CaGeP₂O₈ in C2/c | r2SCAN shifted to the HSE06 gap | onset of direct absorption at 1 per μm: 6.92 eV | calculated onset above band gap: 0.49 eV | onset of direct absorption at 10 per μm: 7.66 eV | direct absorption at 589 nm: 0.00 per μm | efficiency of an ideal solar cell 0.5 μm thick by direct absorption: 0.0 %
AgH₃F₄ in R3̄c | r2SCAN shifted to the HSE06 gap | onset of direct absorption at 1 per μm: 5.78 eV | calculated onset above band gap: 1.03 eV | onset of direct absorption at 10 per μm: 8.87 eV | direct absorption at 589 nm: 0.00 per μm | efficiency of an ideal solar cell 0.5 μm thick by direct absorption: 0.0 %
Nb₄Na₂O₁₁ in R3̄c | r2SCAN shifted to the HSE06 gap | onset of direct absorption at 1 per μm: 4.35 eV | calculated onset above band gap: 0.19 eV | onset of direct absorption at 10 per μm: 4.48 eV | direct absorption at 589 nm: 0.00 per μm | efficiency of an ideal solar cell 0.5 μm thick by direct absorption: 0.0 %
Cs6CaF8 in R-3 | r2SCAN shifted to the HSE06 gap | onset of direct absorption at 1 per μm: 7.49 eV | calculated onset above band gap: 0.16 eV | onset of direct absorption at 10 per μm: 7.89 eV | direct absorption at 589 nm: 0.00 per μm | efficiency of an ideal solar cell 0.5 μm thick by direct absorption: 0.0 %
TaBaKO₄ in I4mm | r2SCAN shifted to the HSE06 gap | onset of direct absorption at 1 per μm: 4.74 eV | calculated onset above band gap: 1.22 eV | onset of direct absorption at 10 per μm: 5.10 eV | direct absorption at 589 nm: 0.00 per μm | efficiency of an ideal solar cell 0.5 μm thick by direct absorption: 0.0 %
tellurium(IV) oxide in P1̄ | r2SCAN shifted to the HSE06 gap | onset of direct absorption at 1 per μm: 3.94 eV | calculated onset above band gap: 0.13 eV | onset of direct absorption at 10 per μm: 4.27 eV | direct absorption at 589 nm: 0.00 per μm | efficiency of an ideal solar cell 0.5 μm thick by direct absorption: 0.1 %
Rb2KNaBr4 in P2/m | r2SCAN+rVV10 shifted to the HSE06 gap | onset of direct absorption at 1 per μm: 5.42 eV | calculated onset above band gap: 0.02 eV | onset of direct absorption at 10 per μm: 6.22 eV | direct absorption at 589 nm: 0.00 per μm | efficiency of an ideal solar cell 0.5 μm thick by direct absorption: 0.0 %
Cs₂PbTe₂O₆ in R3̄m | r2SCAN shifted to the HSE06 gap | onset of direct absorption at 1 per μm: 4.21 eV | calculated onset above band gap: 0.32 eV | onset of direct absorption at 10 per μm: 4.61 eV | direct absorption at 589 nm: 0.00 per μm | efficiency of an ideal solar cell 0.5 μm thick by direct absorption: 0.0 %
SrGaPO in P63mc | r2SCAN shifted to the HSE06 gap | onset of direct absorption at 1 per μm: 2.93 eV | calculated onset above band gap: 0.11 eV | onset of direct absorption at 10 per μm: 3.05 eV | direct absorption at 589 nm: 0.00 per μm | efficiency of an ideal solar cell 0.5 μm thick by direct absorption: 5.4 %
RbNaTa2O6 in P4/mmm | r2SCAN shifted to the HSE06 gap | onset of direct absorption at 1 per μm: 4.28 eV | calculated onset above band gap: 0.68 eV | onset of direct absorption at 10 per μm: 4.45 eV | direct absorption at 589 nm: 0.00 per μm | efficiency of an ideal solar cell 0.5 μm thick by direct absorption: 0.0 %
S₂₄AsI₃ in R3m | r2SCAN+rVV10 shifted to the HSE06 gap | onset of direct absorption at 1 per μm: 3.28 eV | calculated onset above band gap: 0.41 eV | onset of direct absorption at 10 per μm: 3.48 eV | direct absorption at 589 nm: 0.00 per μm | efficiency of an ideal solar cell 0.5 μm thick by direct absorption: 2.0 %
NaSc2PaO6 in R3 | r2SCAN shifted to the HSE06 gap | onset of direct absorption at 1 per μm: 5.22 eV | calculated onset above band gap: 0.01 eV | onset of direct absorption at 10 per μm: 5.71 eV | direct absorption at 589 nm: 0.00 per μm | efficiency of an ideal solar cell 0.5 μm thick by direct absorption: 0.0 %